DFT (LDA) predicts that In₂Co [I4/mcm] (remark: doubtful: it includes the strain energy of another functional's geometry) has an energy of formation of -0.06 eV per atom. PET-OMAD-S (machine-learned potential) predicts that HfZr2GeC4 [P3m1] has an energy of formation of 0.02 eV per atom. DFT-r2SCAN gives Ti₈TaZrHf₂ [C2/m] an energy of formation of 0.03 eV per atom. MACE-MPA-0 (machine-learned potential) gives ZrTiW2N2 [Amm2] an energy of formation of -0.74 eV per atom.